PdAl2 [Fm-3m] by PW91 -> N(E) within ~0.2 eV of E_F 0.391 states/eV per atom, average electron speed at the Fermi level 10.50 10⁵ m/s
TiSSe [P3m1] by PBE+D3(BJ) -> N(E) within ~0.2 eV of E_F 0.251 states/eV per atom, average electron speed at the Fermi level 3.682 10⁵ m/s
CuSn2GeO4 [Cm] by DFT (LDA) -> N(E) within ~0.2 eV of E_F 0.490 states/eV per atom, maximum spin magnetic moment on a single atom 0.006 μ_B
damiaoite (PtIn2), under an applied pressure of 1 GPa by DFT-PBEsol -> N(E) within ~0.2 eV of E_F 0.376 states/eV per atom, average electron speed at the Fermi level 11.45 10⁵ m/s
ZrMoN2 [R-3m] by SCAN -> N(E) within ~0.2 eV of E_F 0.492 states/eV per atom, average electron speed at the Fermi level 5.020 10⁵ m/s
GeSiCSn [P3m1] by rev-vdW-DF2 -> N(E) within ~0.2 eV of E_F 0.180 states/eV per atom
NiFe [R-3m], (0001)-plane biaxial strain: +1.5%, cell clamped out of plane by DFT-PBEsol -> N(E) within ~0.2 eV of E_F 0.913 states/eV per atom, average electron speed at the Fermi level 3.413 10⁵ m/s, spin polarisation near the Fermi level -56.48 %, maximum spin magnetic moment on a single atom 2.479 μ_B, average in-plane stress (tensile positive) 6.507 GPa [experimental value: unstrained Fe0.5Ni0.5 (alloy, Fm-3m): ordered moment = 2.6 μB (for Fe, neutron diffraction and magnetometry)]
TiN [P63/mmc] by DFT-r2SCAN -> N(E) within ~0.2 eV of E_F 0.354 states/eV per atom
CsCl-type NbRu by WC -> N(E) within ~0.2 eV of E_F 1.567 states/eV per atom, average electron speed at the Fermi level 3.383 10⁵ m/s
B2 RhAl [Pm-3m] by DFT (LDA) -> N(E) within ~0.2 eV of E_F 0.294 states/eV per atom, average electron speed at the Fermi level 5.412 10⁵ m/s, direction-averaged ω_p 4.872 eV, direction-averaged ρλ 16.96 10⁻¹⁶ Ω m²
C3Si5 [R3m] by DFT-r2SCAN -> N(E) within ~0.2 eV of E_F 0.187 states/eV per atom
Co2NiIn [I4/mmm], -1.2% biaxial strain in the (001) plane by DFT-PBE -> N(E) within ~0.2 eV of E_F 1.314 states/eV per atom, average electron speed at the Fermi level 2.276 10⁵ m/s, spin polarisation near the Fermi level -73.39 %, maximum spin magnetic moment on a single atom 1.498 μ_B, ΔE vs. the undeformed cell 2.425 meV per atom, average in-plane stress (tensile positive) -2.415 GPa
CoFeNi2 [P4mm], ε_[001] = +2%, uniaxial by DFT-PBE -> N(E) within ~0.2 eV of E_F 0.997 states/eV per atom, average electron speed at the Fermi level 2.893 10⁵ m/s, spin polarisation near the Fermi level -64.78 %, maximum spin magnetic moment on a single atom 2.619 μ_B, ΔE vs. the undeformed cell 2.176 meV per atom, σ_uniaxial (tensile > 0) 3.375 GPa
Ta2AsP [Imm2] by DFT (LDA) -> N(E) within ~0.2 eV of E_F 0.144 states/eV per atom
Pd4Al3Sn [R3] by DFT-r2SCAN -> N(E) within ~0.2 eV of E_F 0.193 states/eV per atom
SnPtSe4 [P-3m1], +0.75% isotropic strain within the (0001) plane by vdW-DF-cx -> N(E) within ~0.2 eV of E_F 0.155 states/eV per atom, ΔE vs. the undeformed cell 1.174 meV per atom, average in-plane stress (tensile positive) 0.905 GPa
MnTe [P63/mmc], shear strain of +6.75% between the [11-20] and [0001] directions by DFT-PBEsol (remark: doubtful) -> N(E) within ~0.2 eV of E_F 0.354 states/eV per atom
W2N [I41/amd], lattice fixed to that of Ta2N by DFT-PBEsol -> N(E) within ~0.2 eV of E_F 0.646 states/eV per atom
LiInOTe [Pmm2] by DFT-PBE -> N(E) within ~0.2 eV of E_F 0.226 states/eV per atom, average electron speed at the Fermi level 4.647 10⁵ m/s
Ag3In3Bi2 [Pm], under an applied pressure of 6 GPa by DFT (LDA) -> N(E) within ~0.2 eV of E_F 0.358 states/eV per atom
Pb2SiGe3 [P3m1], +3% biaxial strain in the (0001) plane, other dimensions held by DFT-PBE -> N(E) within ~0.2 eV of E_F 0.193 states/eV per atom, average in-plane stress (tensile positive) 2.553 GPa
A15 Nb3Al by WC -> N(E) within ~0.2 eV of E_F 1.532 states/eV per atom
face-centered cubic Au by PW91 -> N(E) within ~0.2 eV of E_F 0.285 states/eV per atom, average electron speed at the Fermi level 13.67 10⁵ m/s, Voigt–Reuss–Hill shear modulus 23.49 GPa, E_Hill 66.84 GPa, c11 158.5 GPa, c12 136.6 GPa [experimental value: shear modulus = 27 GPa (fcc), Young's modulus = 78 GPa (fcc), C11 = 190 GPa, C12 = 162.98 GPa (single crystal, 296.5 K)]
Pb2TeS [Fmmm], under an applied pressure of 4 GPa by DFT-PBE -> N(E) within ~0.2 eV of E_F 0.311 states/eV per atom
NbCo2Ti [P4/mmm] by DFT-PBE -> N(E) within ~0.2 eV of E_F 0.732 states/eV per atom, average electron speed at the Fermi level 3.125 10⁵ m/s
TiNbN2 [P4/mmm] by LAK -> N(E) within ~0.2 eV of E_F 0.464 states/eV per atom, average electron speed at the Fermi level 7.678 10⁵ m/s
NbMoSe2Te2 [P2/m] by rSCAN -> N(E) within ~0.2 eV of E_F 0.434 states/eV per atom
InSbS4 [Cmmm], under an applied pressure of 8 GPa by DFT-PBE (remark: doubtful) -> N(E) within ~0.2 eV of E_F 0.140 states/eV per atom
ZrPtNi2Si4 [Pm], shear strain of +4.5% between the [010] and [001] directions by rSCAN -> N(E) within ~0.2 eV of E_F 0.368 states/eV per atom
CrTaTe4 [Cmmm] by DFT-PBEsol -> N(E) within ~0.2 eV of E_F 0.591 states/eV per atom, spin polarisation near the Fermi level 23.19 %, maximum spin magnetic moment on a single atom 2.588 μ_B
Y2PCl3 [P4/mmm] by DFT (LDA) -> N(E) within ~0.2 eV of E_F 0.249 states/eV per atom
WMoN2 [P3m1], -2.4% isotropic strain within the (0001) plane by DFT (LDA) -> N(E) within ~0.2 eV of E_F 0.354 states/eV per atom